Cu2LaO4 (space group C2/c, monoclinic) | spin-polarised G0W0@HSE06 (with r2SCAN+U's spin-orbit coupling added) | conduction band edge spin splitting (HSE06+G0W0 with SOC): 0.05 eV | SOC-corrected G₀W₀ bandgap (HSE06 starting point): 2.16 eV | HSE06+G0W0+SOC energy of the lowest empty d level relative to the conduction band minimum: 0.00 eV
V5S8 (space group C2/m, monoclinic) | spin-polarised G0W0@HSE06 (with r2SCAN+U's spin-orbit coupling added) | conduction band edge spin splitting (HSE06+G0W0 with SOC): 0.00 eV | SOC-corrected G₀W₀ bandgap (HSE06 starting point): 0.95 eV | HSE06+G0W0+SOC energy of the lowest empty d level relative to the conduction band minimum: 0.00 eV
Cu2Ge3O8 (space group C2/m, monoclinic) | spin-polarised G0W0@HSE06 (with r2SCAN+U's spin-orbit coupling added) | conduction band edge spin splitting (HSE06+G0W0 with SOC): 0.00 eV | SOC-corrected G₀W₀ bandgap (HSE06 starting point): 4.80 eV | HSE06+G0W0+SOC energy of the lowest empty d level relative to the conduction band minimum: 0.00 eV
NiGeO3 (space group R-3, rhombohedral) | spin-polarised G0W0@HSE06 (with r2SCAN+U's spin-orbit coupling added) | conduction band edge spin splitting (HSE06+G0W0 with SOC): 0.00 eV | SOC-corrected G₀W₀ bandgap (HSE06 starting point): 5.59 eV | HSE06+G0W0+SOC energy of the lowest empty d level relative to the conduction band minimum: 0.96 eV
CuCa2O3 (space group Immm, orthorhombic) | spin-polarised G0W0@HSE06 (with r2SCAN+U's spin-orbit coupling added) | conduction band edge spin splitting (HSE06+G0W0 with SOC): 0.00 eV | SOC-corrected G₀W₀ bandgap (HSE06 starting point): 3.97 eV | HSE06+G0W0+SOC energy of the lowest empty d level relative to the conduction band minimum: 0.30 eV